With DD-RSH-CAM, we obtain for Al-site Mo (MoAl) in rhombohedral AlLaO3 in R-3c a shortest Mo–O separation, defect charge 0 of 2.04 Å, a magnitude of the Mo displacement from its lattice site for defect charge 0 of 0.00 Å, a shortest Mo–O separation, defect charge -1 of 2.08 Å and a magnitude of the Mo displacement from its lattice site for defect charge -1 of 0.00 Å.